Formula & Symmetry & Functional & Bulk modulus K [GPa] \\
\hline
ZnTaNi₂ & P4/mmm, #123 & GGA-PBEsol & 195 \\